tetragonal ordered Na0.5Li0.5Cl [#123], (110) slab, film thickness 8.1 Å | revPBE | computed direct gap E_g,dir 5.539 eV
gamma-indium sulphide [#164] | LDA (VWN) | computed direct gap E_g,dir 0.918 eV; vs expt.: In2S3 (β, I41/amd): smallest direct gap 2.03 eV (300 K, optical)